First-principles data

NiCo4 (I4/mmm, tetragonal) by PBEsol -> DOS near EF (about ±0.4 eV) 1.140 states/eV per atom, near-EF spin polarization -61.78 %, largest atomic spin magnetic moment 1.620 μB
Ti8N3O (C2/m) by r2SCAN -> DOS near EF (about ±0.4 eV) 0.683 states/eV per atom
TiNbMo2 (F-43m, cubic) by MS-B86bl -> DOS near EF (about ±0.4 eV) 1.116 states/eV per atom
Ti3Ta2Ge3 (P63/mcm) by HSE06 -> DOS near EF (about ±0.4 eV) 0.517 states/eV per atom
Ta2NbIr (P42/mmc, tetragonal), Pt-for-Ir substitution, substitution level 1/8 by LDA -> DOS near EF (about ±0.4 eV) 0.699 states/eV per atom
Au4In2Sb (P21/m) by rev-vdW-DF2 -> DOS near EF (about ±0.4 eV) 0.400 states/eV per atom
Ir7Co (Fm-3m, cubic), Pd-for-Co substitution, substitution level 1/4 by HSE06 -> DOS near EF (about ±0.4 eV) 0.630 states/eV per atom, near-EF spin polarization -2.35 %, largest atomic spin magnetic moment 2.445 μB
Ti3FeAl3Si2 (P31m, trigonal) by LDA -> DOS near EF (about ±0.4 eV) 0.754 states/eV per atom
La2IrSn8 (Cmmm, orthorhombic), Bi-for-Sn substitution (site 2 of 3), substitution level 1/24 by optB88-vdW -> DOS near EF (about ±0.4 eV) 0.469 states/eV per atom
Ca3YNi8 (Cm, monoclinic), neutral Ca-site vacancy (next to 3 Ca, 12 Ni and 1 Y), supercell of 36 atoms by PBEsol (remark: doubtful: the average over energy may be far from the value at the Fermi level itself, and can even change the other way) -> DOS near EF (about ±0.4 eV) 0.850 states/eV per atom
TaNbRu2 (P4/mmm, tetragonal) by MS2 -> DOS near EF (about ±0.4 eV) 1.048 states/eV per atom
Mo3ReS6Se2 (Pmm2, orthorhombic) by vdW-DF -> DOS near EF (about ±0.4 eV) 0.282 states/eV per atom
Y2MnPt3Ga4 (P-4m2, tetragonal), neutral antisite Ga on the Pt sublattice (5-fold site), supercell of 30 atoms by r2SCAN -> DOS near EF (about ±0.4 eV) 0.497 states/eV per atom, near-EF spin polarization -0.83 %, total magnetic moment per cell 9.255 μB, largest atomic spin magnetic moment 3.605 μB
CaFe6Ge6 (P6/mmm, hexagonal), Ru-for-Fe substitution, substitution level 1/18 by r2SCAN (remark: doubtful: the run may have ended in a false, metastable or unconverged electronic or spin state) -> DOS near EF (about ±0.4 eV) 0.587 states/eV per atom, near-EF spin polarization -1.99 %, total magnetic moment per cell 1.835 μB, largest atomic spin magnetic moment 2.428 μB
1T-ZrTe2 (P-3m1) by rev-vdW-DF2 -> DOS near EF (about ±0.4 eV) 0.340 states/eV per atom
FrAgF5 (C2/m, monoclinic), neutral Cu interstitial, supercell of 28 atoms by r2SCAN+SOC -> DOS near EF (about ±0.4 eV) 0.248 states/eV per atom
SrCa2Zn5Ga4 (C2, monoclinic) by LDA -> DOS near EF (about ±0.4 eV) 0.352 states/eV per atom, ΔE_mix vs. R-3m SrCa2Zn9 and R-3m SrCa2Ga9 -28.02 meV per atom
Fe4CoPtNi2 (Pmm2, orthorhombic), Cu-for-Fe substitution (next to 4 Co, 4 Fe, 2 Ni and 2 Pt), substitution level 1/16 by vdW-DF (remark: doubtful: the cells may differ in a second way, such as a distortion that only some of them made, so their differences needn't come from the stated change) -> DOS near EF (about ±0.4 eV) 0.860 states/eV per atom, near-EF spin polarization -56.98 %
2H-NbSe2, Bi-for-Se substitution, substitution level 1/36 by rev-vdW-DF2 (remark: doubtful: the cells may differ in a second way, such as a distortion that only some of them made, so their differences needn't come from the stated change) -> DOS near EF (about ±0.4 eV) 0.699 states/eV per atom
Ag9Ga2Sn16 (Cm, monoclinic), well-separated dopants by optPBE-vdW -> DOS near EF (about ±0.4 eV) 0.405 states/eV per atom
CaY2Rh9 (C2/m, monoclinic) by PBEsol -> DOS near EF (about ±0.4 eV) 1.039 states/eV per atom
UOs3B2 (P6/mmm, hexagonal) by PBEsol (remark: doubtful) -> DOS near EF (about ±0.4 eV) 0.788 states/eV per atom
InAlBSb3 (Imm2, orthorhombic), neutral In-site vacancy, supercell of 30 atoms by r2SCAN+SOC -> DOS near EF (about ±0.4 eV) 0.185 states/eV per atom
Sc3As2Te (P63/mmc, hexagonal), Br-for-Te substitution, substitution level 1/8 by r2SCAN+SOC -> DOS near EF (about ±0.4 eV) 0.319 states/eV per atom